formula, space group, system, method, remark, result
zinc-blende Si0.5Ge0.5, -, "gallium–vacancy complex (GaSi–VGe), chemically ordered alloy, total spin moment of 1 μ_B in the 0 charge state and 2 μ_B in the -1 charge state", DD-r2SCAN, "the same atoms are lower as another defect; the spin is unsure; the carrier changes its orbital on the way; such barriers missed their lab check, and real ones can be far lower", classical capture barrier from the configuration-coordinate curves (electron capture at charge 0) 0.54 eV; Marcus capture barrier (electron capture at charge 0) 0.60 eV; Marcus capture barrier (hole capture at charge -1) 0.13 eV
hydroxyl-terminated α-Al2O3(0001) at a bridging OH coverage of 15.3 nm⁻², -, "O atom (in C2H6AlO; bonded to C and Al; accepting an H bond from O) of the adsorbed product of the step O-AlMe2* + H2O2 → O-AlMe(OMe)* + H2O (earlier: AlMe3 monomer binds at O-H and loses Me as CH4), surface coverage 0.73 nm⁻²", PBEsol ΔSCF on r2SCAN+rVV10 geometries, "its lab check passed, but had no case like this; the product may have lower forms", "core-level O 1s binding energy (from the vacuum level of the adsorbate-free surface, calibrated to one measured line) 535.57 eV; core-level O 1s binding-energy shift (relative to the substrate's own line) 1.23 eV"
HfO2, Pca21, "Sr on Hf's site next to Ta on Hf's site, charge 0, spin 1/2, about C1 symmetry, nucleus: O with 3 Hf at 2.03 to 2.14 Å, 4.55 Å from the atom with the most spin", DD-PBE0 on HSE06 geometries, this charge is never the stable one; the electron may be partly the host's own, isotropic ¹⁷O hyperfine coupling a -2.50 MHz; axial ¹⁷O hyperfine coupling b (A∥ = a + 2b) -2.95 MHz; quadrupole coupling eQVzz/h of ¹⁷O 1.60 MHz; net spin on the atom (in its Voronoi cell) 0.016 electrons
wurtzite beryllium monoxide, -, "oxygen vacancy defect (VO), spin-polarized, total moment 1 μB at charge state -1 and 0 μB at charge state -2", HSE06 hybrid DFT, one charge is never the lowest (negative U); such energies were too low in their lab check, vertical photoionization energy (electron release from charge -2) 3.21 eV; vertical emission energy if radiative (hole capture at charge -2) 6.35 eV
SiH3N(CH3)2 adsorbed on Si-terminated PtSi(011) (axes b < a < c) precovered with 3.8 CH2CHCH2 per nm², -, 1.58 nm² cell, RPBE//rev-vdW-DF2, the same calculation in rev-vdW-DF2 missed its lab check on clean surfaces, adsorption energy (negative if bound) 0.26 eV
"AlEt3 adsorbed on fluorinated β-Ga2O3(010), with 2.9 terminal F and 8.7 bridging F per nm²", -, "coverage 0.73 per nm², reacted: split into AlC2H5 (on F) and 2 × C2H5 (on Ga), 2 Al-C bonds opened", rev-vdW-DF2//r2SCAN+rVV10, "not checked against measurements; counts from the monomer, though the vapour can be largely dimers; the surface is metastable, as it has a lower form; other products may be lower", reactive adsorption energy from the gas (negative if exothermic) -3.88 eV
substitutional W on the Ni site in amorphous Ni55W45, -, arithmetic mean over sites, r2SCAN meta-GGA, not checked against measurements; a learned potential made the glass; only 1 site gave a value; sites were chosen for an easy hop of the host's atom, barrier to hop into a neighbouring Ni vacancy 0.26 eV
reaction Ti(N(CH3)2)3(Cp)* → Ti(CH3NCH2)(N(CH3)2)2(Cp)* + H* on Si-terminated C54-TiSi2(111) precovered with 2.8 (Cp) per nm², -, 1.82 nm² of surface per periodic cell, r2SCAN+rVV10//rev-vdW-DF2, the same calculation in rev-vdW-DF2 missed its lab check on clean surfaces' barriers, activation barrier from the adsorbed reactant 1.11 eV; energy of the transition state relative to the gas-phase reactant 0.35 eV
Al(N(CH3)2)2Cp adsorbed on Al-terminated Ni2Al3(10-11), -, -, RPBE//rev-vdW-DF2, "the same calculation in rev-vdW-DF2 missed its lab check; an adsorbate's ring lies on the surface, and has nearly left its metal", "formation energy (against Al(N(CH3)2)2Cp(g)) -1.29 eV; formation energy (against Al(s), CH4(g), NH3(g) and H2(g)) 9.67 eV"
β-Si3N4, P63/m, "vacancy of N next to interstitial H, on the N site with 3 Si neighbours at a mean 1.74 Å, net spin 1 μB at charge -1 and 0 μB at charge -2, in a metastable form at charge -2", HISS, one charge is never the lowest (negative U); this method missed its lab check, transition level above valence band (-1/-2) 4.61 eV; transition level below conduction band (-1/-2) 2.01 eV
O vacancy with added N near the amorphous HfO2/amorphous SiO2 interface, -, "a-HfO2 side of interface 1, d = 2.0 Å", r2SCAN meta-GGA, one site in one model; a metastable level in HSE06; the glass itself may hold the carrier; includes a wider rearrangement of the stack; the same calculation in HSE06 missed its lab check, transition level above valence band of amorphous HfO2 (+3/+2) 0.71 eV
otherwise H-covered Ge(001)-2×1, -, "reaction GeH3C4H9(g) → GeH2C4H9* + H* (dissociative adsorption) at the two atoms of one dimer (bare Ge and bare Ge), 2.56 nm² cell", r2SCAN+rVV10, -, length of the new Ge-Ge bond in the product 2.43 Å; length of the new H-Ge bond in the product 1.54 Å
Si–N scission of a water-solvated silicon nitride cluster (SiH(OH)2-NHSiH3) by HF in combination with the H3O⁺ cation, -, "3 additional explicit water molecules, 1 M preassociated etchant, associative pathway", ωB97M-V/C-PCM//B3LYP-D4, this method missed its lab check, Gibbs energy of the reactant complex relative to the separated reactants (25 °C) 7.9 kJ/mol
Si, Fd-3m, "interstitial Ru at the perfect screw dislocation, Burgers vector 1/2⟨110⟩, line along ⟨110⟩, core structure: glide set, reconstructed with a double period, one defect per 15.4 Å of line", r2SCAN meta-GGA, -, "distance from Ru to its nearest atom (in the bulk, charge 0) 2.44 Å; Löwdin charge of Ru (in the bulk, charge 0) 0.22 e; Hirshfeld moment of Ru (in the bulk, charge 0) 0.96 μB; relaxation volume (in the bulk, charge 0) 2.2 Å³"
"bare tetragonal SrTiO3(001), SrO-ended", -, "ordered monolayer of the alcohol C10H5F17O (R-OH → RO* + H*, R = 1H,1H,2H,2H-perfluorodecyl, H* on a surface anion), 1.65 molecules per nm², 1 per cell", optB88-vdW on rev-vdW-DF2 geometries, not checked against measurements, "reaction energy per molecule (from the uncoated surface and the gas, negative if favourable) -2.81 eV"
aluminium nitride (AlN), -, "lithium replacing aluminum (LiAl), charge +1, spin 3/2, about C3v symmetry, nucleus: Al with 4 N at 1.87 to 1.90 Å, 1.9 Å from the atom with the most spin, mean of 6 alike", HSE06 hybrid DFT, the isotropic part lacks core polarization, principal ²⁷Al hyperfine value (smallest in size) -8.11 MHz; principal ²⁷Al hyperfine value (middle in size) -9.20 MHz; principal ²⁷Al hyperfine value (largest in size) -9.36 MHz
amorphous Ga-Zn mixed oxide with a molar Ga-to-Zn ratio of 1:1, -, "O atom (bonded to 2 Ga and 2 Zn at 1.89 to 2.09 Å), defect-free, melt-quenched sample 4", LAK on r2SCAN geometries, such values missed their lab check; a learned potential made the glass, quadrupole coupling C_Q of ¹⁷O -2.49 MHz
clean Cu(100) surface, -, "O atom (bonded to N, and to Cu of the surface) of intact adsorbed N2O, surface coverage 0.99 nm⁻²", RPBE ΔSCF on r2SCAN+rVV10 geometries, "at best metastable, as a reacted form is lower", "core-level O 1s binding energy (from the Fermi level, calibrated to one measured line) 530.21 eV"
the gas-phase protolysis HfCl4 + CH3CH2OH → Hf(CH3CH2O)Cl3 + HCl, -, -, PW6B95-D3(BJ)//ωB97X-D3(BJ), the same calculation in ωB97M-V missed its lab check on transition metals' reaction enthalpies, reaction enthalpy at 298 K -6.7 kJ/mol
H2O2 adsorbed on the Ir(111) surface precovered with 2.9 × 10^14 CH2CHCH2/cm², -, 1.03 nm² of surface per periodic cell, RPBE//rev-vdW-DF2, the same calculation in rev-vdW-DF2 missed its lab check on clean surfaces, adsorption energy (negative if bound) 0.09 eV
"θ-TaN(0001)-Ta termination, clean", -, "etch step CHF3(g) → CF (on 3 Ta) + F (on 1 Ta) + F (on 3 Ta) + H (on 1 Ta), where that H hasn't left its own atom, but only leans on the surface (CHF3 breaking its C-F bond), simulation cell with a 0.89 nm² cross-section parallel to the surface", r2SCAN+rVV10, "not checked against measurements; a structure isn't fully relaxed; its electronic state is in doubt; the surface is metastable, as it has a lower form", transition-state energy (relative to the separated reactants) 0.39 eV
HfZrO4, Pc, "F on O's site next to Y on Hf's site, polar orthorhombic phase, Hf and Zr in alternate (001) planes, charge -1, spin 1/2, on the O site with 1 Hf and 2 Zr at a mean 2.11 Å, about C1 symmetry, nucleus: Zr with 6 O at 2.11 to 2.39 Å and 1 F at 2.18 Å, with the most spin", r2SCAN on HSE06 geometries, "hardly checked against measurements for such a metal; this charge is never the stable one; much of the isotropic part may be the PAW potential's error; the isotropic part is numerically unsure by about 3 MHz; the orbital term is left out, and may be large; the isotropic part lacks core polarization; in a test radical the isotropic part was over 25% off the all-electron value", isotropic ⁹¹Zr hyperfine coupling a 64.2 MHz
clean wz-ZnO(10-10) surface, -, "C atom (in C2H6N; bonded to 3 H and N; C-N 1.45 Å) of the adsorbed product of the step Hf(NMe2)4 → Hf(NMe2)3* + NMe2*, surface coverage 0.75 nm⁻²", HSE06 ΔSCF on r2SCAN+rVV10 geometries, not checked against measurements; the product may have lower forms, "core-level C 1s binding-energy shift (relative to C bonded to 3 H and N in gaseous Hf(NMe2)4, a mean over 8 such atoms) -1.09 eV"
perovskite BaTiO3 with 1 W for Ti and 1 Ba vacancy in 8 formula units, -, "lowest arrangement found, stress-free, space group R3m", r2SCAN+rVV10, not checked against measurements, mean bond length of Ba 2.814 Å; shortest bond of Ba 2.696 Å; effective coordination number of Ba 11.8; largest displacement of Ba from its ideal site 0.14 Å; mean bond length of Ti 1.943 Å; shortest bond of Ti 1.838 Å
gas-phase protolysis TaH3Cp2 + CH3SH → TaH3(CH3S)Cp + CpH, -, -, transition-state theory with Eckart tunneling on ωB97M-V//ωB97X-D3(BJ), "this method missed its lab check on rates; part of the path wasn't followed, so the barrier may be higher", "log10 of the reaction probability per collision (100 °C, high-pressure limit) -29.7; log10 of the reaction probability per collision (200 °C, high-pressure limit) -24.5; log10 of the reaction probability per collision (300 °C, high-pressure limit) -21.1; log10 of the reaction probability per collision (400 °C, high-pressure limit) -18.6"
"one Nb atom in W(100) (substitutional site, top surface layer)", -, -, BEEF-vdW on rescaled rev-vdW-DF2 geometries, the same calculation in rev-vdW-DF2 missed its lab check on pure metals, "substitution energy (Nb taken from solid Nb, W returned to solid W) -0.88 eV; segregation energy (from the like site 4.6 Å deep, negative if this site is favored) -0.71 eV"
amorphous Ga-Zn oxide (Ga:Zn = 5:1), -, "O atom (bonded to 3 Ga; 3.38 Å from the defect) at an O vacancy with one H 2.2 Å away (charge -1; as H on metal; the missing O was bonded to 2 Ga and 1 Zn; the metals nearest to the vacant site are Ga at 1.6 Å, Ga at 1.7 Å, Zn at 2.4 Å, Ga at 3.0 Å and Ga at 3.1 Å)", HSE06 on r2SCAN geometries, such values missed their lab check; a learned potential made the glass; metals trap two of the electrons, quadrupole coupling C_Q of ¹⁷O 5.09 MHz
cobalt monosilicide (CoSi), "P213, cubic", "free-standing (110) nanofilm (thickness 0.62 nm), 12-layer slab, both surfaces Si-terminated, cut 0.58 Å above the underlying Co/Si layer, ordered H overlayer at 3.7 atoms/nm² on the upper surface only", r2SCAN meta-GGA, "magnetic here, unlike the bulk, perhaps spuriously", height of H above the film's highest atom 0.13 Å; shortest distance from adsorbed H to Co 1.63 Å
gas-phase protolysis Ru(CH2CHCH2)2(cod) + HCl → Ru(CH2CHCH2)(cod)Cl + CH3CHCH2, -, "cod: 1,5-cyclooctadiene", PW6B95-D3(BJ)//ωB97X-D3(BJ), the same calculation in ωB97M-V missed its lab check on activation energies, "transition-state enthalpy at 298 K (relative to the separated reactants, singlet path, step 2 of 2) 59.9 kJ/mol"
Ga vacancy decorated with H near the interface of a SiO2 overlayer on the polar faces of GaN, -, "at a depth of 3.3 Å in GaN, measured from interface 1 between its Ga face (0001) and SiO2", HSE06 hybrid DFT, one site in one model; shallow levels aren't counted; the defect moves or rebonds away from this site, stable charge with the Fermi level at the VBM of GaN 4 e; stable charge with the Fermi level at the CBM of GaN -2 e
Zr-doped wurtzite Al0.75Sc0.25N with Zr on 6.25% of cation sites and charge-compensating vacancies on 2.08% of cation sites, -, "(0001) thin film, in-plane biaxial strain 0%, one Al32Sc12Zr3N48 quasirandom supercell, homogeneous ferroelectric switching along the path through the planar h-BN-like configuration", r2SCAN+rVV10, -, mean travel of the anions relative to the cations 0.962 Å; effective charge of an anion over its travel -3.02 e
SiO2 on Si(001) (model 3), -, Si atom (bonded to 4 Si at 2.43 to 2.51 Å; 1.8 Å from the defect's centre; 3.4 Å into the Si from the interface) at a Si vacancy with added H (charge 0; spin moment 1 μB; 3.0 Å into the Si from the interface) in a stack, PBEsol ΔSCF on HSE06 geometries, atoms' shifts narrowly missed their lab check; one small model of the interface; atoms move off their sites; the frozen core made Si's shifts 12% too large in test molecules, initial-state part of the Si 2p shift (relative to the same atom without the defect) 0.57 eV; final-state (screening) part of the Si 2p shift (relative to the same atom without the defect) -0.27 eV